## gaseous SbMe2(NiPr2), name: (diisopropylamido)dimethylantimony
ωB97M-V//ωB97X-D3(BJ) results
remark: the ion is at best metastable
Sb 5p share of the extra electron's orbital in the relaxed anion: 60 %
N 2p share of the extra electron's orbital in the relaxed anion: 15 %
C 2p share of the extra electron's orbital in the relaxed anion: 9 %
H 1s share of the extra electron's orbital in the relaxed anion: 5 %
root-mean-square radius of the extra electron's orbital in the relaxed anion: 2.3 Å